Task: estimate the RPBE//rev-vdW-DF2 result for the reaction Ru(acac)3(g) + 3/2 Si2H6(g) → Ru(s) + 3 SiH3OC(CH3)(CHC(CH3)(O))(g) (acac: acetylacetonate) (remark: this method missed its lab check, putting depositions too far uphill).
Answer: ΔE_elec of reaction -1.53 eV, ΔG at 200 °C with each gas at 1 bar -1.98 eV, ΔG at 300 °C with each gas at 1 bar -2.08 eV and ΔG at 400 °C with each gas at 1 bar -2.18 eV

Q: What does optB88-vdW//rev-vdW-DF2 give for the reaction MoOF4(g) + 19/9 CH3CH(CH3)OH(g) → Mo(s) + 2 CH3C(CH3)O(g) + 1/3 CO2(g) + 4/9 H2O(g) + 4 HF(g) (remark: this method missed its lab check, putting depositions too far uphill)?
A: The ΔE_elec of reaction is 3.42 eV, the ΔG at 200 °C with each gas at 1 bar is 0.59 eV, the ΔG at 300 °C with each gas at 1 bar is 0.05 eV and the ΔG at 400 °C with each gas at 1 bar is -0.49 eV.